Computed values

Within r²SCAN, Hf2TiPtN in P4/mmm is found to have a unscreened plasma energy of free electrons of 3.23 eV, a lowest plasmon of 13.49 eV, a sunlight absorbed by an opaque piece of 48 %, a daylight through a 10 nm film of 27 %, a width of hyperbolic range of 0.00 eV and a mean interband ε2 from 800 to 2500 nm of 25.

Within r²SCAN, Zn2Ir2Ba in I4/mmm is found to have a unscreened plasma energy of free electrons of 2.32 eV, a least unscreened plasma energy over polarisations of 1.87 eV, a lowest plasmon of 11.93 eV, a sunlight absorbed by an opaque piece of 45 %, a daylight through a 10 nm film of 19 % and a width of hyperbolic range of 0.00 eV.

Al3Fe2La in P6/mmm was studied in r²SCAN, where its unscreened plasma energy of free electrons equals 3.92 eV, its least unscreened plasma energy over polarisations equals 3.79 eV, its lowest plasmon equals 14.33 eV, its sunlight absorbed by an opaque piece equals 46 %, its daylight through a 10 nm film equals 23 % and its width of hyperbolic range equals 0.00 eV.

CuRh5W4 in Pmmm was studied in r²SCAN, where its unscreened plasma energy of free electrons equals 5.62 eV, its least unscreened plasma energy over polarisations equals 4.18 eV, its lowest plasmon equals 10.51 eV, its plasmonic quality −ε1/ε2 at 633 nm equals 0.04, its sunlight absorbed by an opaque piece equals 34 % and its daylight through a 10 nm film equals 12 %.

Within r²SCAN, Ga3Rh2NiSc3 in P-62m is found to have a unscreened plasma energy of free electrons of 3.63 eV, a least unscreened plasma energy over polarisations of 3.13 eV, a lowest plasmon of 14.26 eV, a sunlight absorbed by an opaque piece of 40 %, a daylight through a 10 nm film of 24 % and a width of hyperbolic range of 0.00 eV.

Within r²SCAN, Cu3RhY2Ge4 in P-4m2 is found to have a unscreened plasma energy of free electrons of 4.84 eV, a least unscreened plasma energy over polarisations of 4.30 eV, a lowest plasmon of 15.63 eV, a plasmonic quality −ε1/ε2 at 633 nm of 0.19, a sunlight absorbed by an opaque piece of 39 % and a daylight through a 10 nm film of 28 %.

PtRhFe6 in P4/mmm was studied in r²SCAN, where its unscreened plasma energy of free electrons equals 5.48 eV, its least unscreened plasma energy over polarisations equals 5.32 eV, its plasmonic quality −ε1/ε2 at 633 nm equals 0.23, its sunlight absorbed by an opaque piece equals 36 %, its daylight through a 10 nm film equals 24 % and its width of hyperbolic range equals 0.00 eV.

Within r²SCAN, Ca3Zn2In3 in Cmcm is found to have a unscreened plasma energy of free electrons of 3.69 eV, a least unscreened plasma energy over polarisations of 2.77 eV, a lowest plasmon of 11.13 eV, a plasmonic quality −ε1/ε2 at 633 nm of 0.47, a sunlight absorbed by an opaque piece of 39 % and a daylight through a 10 nm film of 27 %.